Simulation summary

Compound & System & Method & Remark & Isotropic ⁵⁷Fe hyperfine coupling a [MHz] & Axial ⁵⁷Fe hyperfine coupling b (A∥ = a + 2b) [MHz] \\
\hline
GaN (gallium(III) nitride) & complex of substitutional iron on the gallium site and the hydrogen interstitial, charge 0, spin 2, about Cs symmetry, nucleus: Fe with 1 H at 1.87 Å and 3 N at 1.93 to 1.94 Å, part of the defect and with the most spin & DD-PBE0 on HSE06 geometries & transition-metal guests' couplings missed their lab check; the orbital term is left out, and may be large & -16.6 & -4.81 \\